| Crystal | System | Method | Wiberg bond order between the central Al and the leaving As | IAO-derived charge of the aluminum center [e] | Charge of the departing As atom in the intrinsic atomic orbital basis [e] |
|---|---|---|---|---|---|
| intermediate, Al-As cleavage in AlCl2(H2O)-AsH2 by H2O (aq), cluster model of AlAs | 3 further explicit waters, in pure water, hydrolysis; at this point: with the bond whole and no new group other than water on the metal | ωB97M-V/SMD//B3LYP-D4 | 0.32 | 1.13 | 0.23 |
| Int2 of Al-As bond oxidation by Br2(aq) in Al(OH)2(H2O)-AsH2, a cluster model of AlAs | 3 further explicit waters, etchant at 1 mol/L, multistep oxidation; at this point: with the bond whole and no new group other than water on the metal after the oxidant has split | ωB97M-V/SMD//B3LYP-D4 | 0.42 | 1.41 | 0.52 |